1. WTl₃O₃F₃ [R3, No. 146]: r2SCAN (remark: doubtful: it relaxed to a cell whose proportions differ from the given one's by over 8%) effective mass of electrons 0.74 m_e